First-principles data

r2SCAN predicts that Pt2CuB2 (I4/mmm) has a Pt 5d contribution to N(E_F) in states per eV per Pt atom of 0.13, a Cu 3d contribution to N(E_F) in states per eV per Cu atom of 0.052 and a B 2p contribution to N(E_F) in states per eV per B atom of 0.12.

r2SCAN gives Sr3Pd4Sn4 (Immm) a Sr 4d contribution to N(E_F) in states per eV per Sr atom of 0.36, a Pd 4d contribution to N(E_F) in states per eV per Pd atom of 0.24, a Sn 5s contribution to N(E_F) in states per eV per Sn atom of 0.033 and a Sn 5p contribution to N(E_F) in states per eV per Sn atom of 0.61.

r2SCAN predicts that Ca6Tl5Sn (Cmmm) has a Ca 3d contribution to N(E_F) in states per eV per Ca atom of 0.29, a Tl 6s contribution to N(E_F) in states per eV per Tl atom of 0.054, a Tl 6p contribution to N(E_F) in states per eV per Tl atom of 0.52, a Sn 5s contribution to N(E_F) in states per eV per Sn atom of 0.040 and a Sn 5p contribution to N(E_F) in states per eV per Sn atom of 0.56.

r2SCAN gives TlCu2Te2 (I4/mmm) a Tl 6s contribution to N(E_F) in states per eV per Tl atom of 0.036, a Tl 6p contribution to N(E_F) in states per eV per Tl atom of 0.074, a Cu 3d contribution to N(E_F) in states per eV per Cu atom of 0.21, a Te 5s contribution to N(E_F) in states per eV per Te atom of 0.012 and a Te 5p contribution to N(E_F) in states per eV per Te atom of 0.52.

r2SCAN gives Sc3Ge5 (Fdd2) a Sc 3d contribution to N(E_F) in states per eV per Sc atom of 0.56, a Ge 4s contribution to N(E_F) in states per eV per Ge atom of 0.032 and a Ge 4p contribution to N(E_F) in states per eV per Ge atom of 0.15.

r2SCAN predicts that Zr4N5 (C2/m) has a Zr 4d contribution to N(E_F) in states per eV per Zr atom of 0.39 and a N 2p contribution to N(E_F) in states per eV per N atom of 0.074.

r2SCAN predicts that Y6Mg23Ga (Fm-3m) has an Y 4d contribution to N(E_F) in states per eV per Y atom of 1.10, a Ga 4s contribution to N(E_F) in states per eV per Ga atom of 0.011 and a Ga 4p contribution to N(E_F) in states per eV per Ga atom of 0.31.

r2SCAN predicts that MnRu6Al5 (Cmmm) has a Mn 3d contribution to N(E_F) in states per eV per Mn atom of 0.35, a Ru 4d contribution to N(E_F) in states per eV per Ru atom of 1.07 and an Al 3p contribution to N(E_F) in states per eV per Al atom of 0.16.

r2SCAN gives Sr3Pd2Ga3 (Cmcm) a Sr 4d contribution to N(E_F) in states per eV per Sr atom of 0.34, a Pd 4d contribution to N(E_F) in states per eV per Pd atom of 0.17, a Ga 4s contribution to N(E_F) in states per eV per Ga atom of 0.037 and a Ga 4p contribution to N(E_F) in states per eV per Ga atom of 0.65.

r2SCAN gives Mn2Pd6B (Fm-3m) a Mn 3d contribution to N(E_F) in states per eV per Mn atom of 0.089, a Pd 4d contribution to N(E_F) in states per eV per Pd atom of 0.090 and a B 2p contribution to N(E_F) in states per eV per B atom of 0.16.

r2SCAN predicts that Rh2TaGa (I4/mmm) has a Rh 4d contribution to N(E_F) in states per eV per Rh atom of 0.26, a Ta 5d contribution to N(E_F) in states per eV per Ta atom of 0.44, a Ga 4s contribution to N(E_F) in states per eV per Ga atom of 0.003 and a Ga 4p contribution to N(E_F) in states per eV per Ga atom of 0.14.

r2SCAN+rVV10 gives CeHBr (R-3m) a Ce 5d contribution to N(E_F) in states per eV per Ce atom of 0.11, a Ce 4f contribution to N(E_F) in states per eV per Ce atom of 0.76, a H 1s contribution to N(E_F) in states per eV per H atom of 0.001 and a Br 4p contribution to N(E_F) in states per eV per Br atom of 0.006.

r2SCAN gives ZrNbW (Imma) a Zr 4d contribution to N(E_F) in states per eV per Zr atom of 1.01, a Nb 4d contribution to N(E_F) in states per eV per Nb atom of 0.93 and a W 5d contribution to N(E_F) in states per eV per W atom of 0.55.

r2SCAN gives Rh4Ge3Sb (Pm) a Rh 4d contribution to N(E_F) in states per eV per Rh atom of 0.33, a Ge 4s contribution to N(E_F) in states per eV per Ge atom of 0.032, a Ge 4p contribution to N(E_F) in states per eV per Ge atom of 0.22, a Sb 5s contribution to N(E_F) in states per eV per Sb atom of 0.027 and a Sb 5p contribution to N(E_F) in states per eV per Sb atom of 0.23.

r2SCAN gives Ti12Sb3Te (Pmmm) a Ti 3d contribution to N(E_F) in states per eV per Ti atom of 0.89, a Sb 5s contribution to N(E_F) in states per eV per Sb atom of 0.005, a Sb 5p contribution to N(E_F) in states per eV per Sb atom of 0.062, a Te 5s contribution to N(E_F) in states per eV per Te atom of 0.005 and a Te 5p contribution to N(E_F) in states per eV per Te atom of 0.056.

r2SCAN+rVV10 gives SrPtSb (I41md) a Sr 4d contribution to N(E_F) in states per eV per Sr atom of 0.20, a Pt 5d contribution to N(E_F) in states per eV per Pt atom of 0.28, a Sb 5s contribution to N(E_F) in states per eV per Sb atom of 0.019 and a Sb 5p contribution to N(E_F) in states per eV per Sb atom of 0.46.

r2SCAN gives Ca3Hf2NbN6 (C2/m) a Ca 3d contribution to N(E_F) in states per eV per Ca atom of 0.15, a Hf 5d contribution to N(E_F) in states per eV per Hf atom of 0.21, a Nb 4d contribution to N(E_F) in states per eV per Nb atom of 0.65 and a N 2p contribution to N(E_F) in states per eV per N atom of 0.066.

r2SCAN gives W3Mn20C6 (R-3m) a W 5d contribution to N(E_F) in states per eV per W atom of 0.44, a Mn 3d contribution to N(E_F) in states per eV per Mn atom of 0.69 and a C 2p contribution to N(E_F) in states per eV per C atom of 0.11.

r2SCAN+U predicts that Sr4Nb3MoO12 (Im-3m) has a Sr 4d contribution to N(E_F) in states per eV per Sr atom of 0.029, a Nb 4d contribution to N(E_F) in states per eV per Nb atom of 0.92, a Mo 4d contribution to N(E_F) in states per eV per Mo atom of 0.091 and an O 2p contribution to N(E_F) in states per eV per O atom of 0.056.

r2SCAN+rVV10 predicts that BaPdSnSb (Cmcm) has a Ba 5d contribution to N(E_F) in states per eV per Ba atom of 0.35, a Pd 4d contribution to N(E_F) in states per eV per Pd atom of 0.24, a Sn 5s contribution to N(E_F) in states per eV per Sn atom of 0.094, a Sn 5p contribution to N(E_F) in states per eV per Sn atom of 0.46, a Sb 5s contribution to N(E_F) in states per eV per Sb atom of 0.022 and a Sb 5p contribution to N(E_F) in states per eV per Sb atom of 0.38.

r2SCAN gives Ti6C2ON3 (C2/m) a Ti 3d contribution to N(E_F) in states per eV per Ti atom of 0.46, a C 2p contribution to N(E_F) in states per eV per C atom of 0.051, an O 2p contribution to N(E_F) in states per eV per O atom of 0.071 and a N 2p contribution to N(E_F) in states per eV per N atom of 0.064.

r2SCAN predicts that SrAu2Si2 (P4/nmm) has a Sr 4d contribution to N(E_F) in states per eV per Sr atom of 0.32, an Au 5d contribution to N(E_F) in states per eV per Au atom of 0.13 and a Si 3p contribution to N(E_F) in states per eV per Si atom of 0.44.

r2SCAN predicts that YSc2Au (Cmcm) has an Y 4d contribution to N(E_F) in states per eV per Y atom of 0.92, a Sc 3d contribution to N(E_F) in states per eV per Sc atom of 0.76 and an Au 5d contribution to N(E_F) in states per eV per Au atom of 0.051.

r2SCAN predicts that Ce6PSe3S2 (C2/m) has a Ce 5d contribution to N(E_F) in states per eV per Ce atom of 0.66, a Ce 4f contribution to N(E_F) in states per eV per Ce atom of 0.61, a P 3p contribution to N(E_F) in states per eV per P atom of 0.045, a Se 4p contribution to N(E_F) in states per eV per Se atom of 0.039 and a S 3p contribution to N(E_F) in states per eV per S atom of 0.031.